First-principles data

LaTa3O9 in C2/m, N substituting for O (site 2 of 7), 1 in 18
functional: r2SCAN
remark: doubtful: it includes the strain energy of another functional's geometry
substitutional energy: 5.37 eV

cubic diamond (C), antimony on a lattice site, 1 of 54 replaced
functional: PBE
substitutional energy: 16.16 eV

cubic InBi in F-43m, substitutional lead impurity at the indium site, 1 of 16 replaced
functional: PET-OMat-S (machine-learned potential)
substitutional energy: 0.35 eV

BaLaAuSi3 in Amm2, As substituting for Si (site 1 of 6), 1 in 12
functional: PET-OMat-S (machine-learned potential)
substitutional energy: -0.64 eV